Within MACE-MPA-0+D3(BJ) (machine-learned potential), Ba1 Ca1 O6 Ti2 (space group Pmm2) (remark: without LO-TO splitting) is found to have a top optical phonon of 790 cm-1.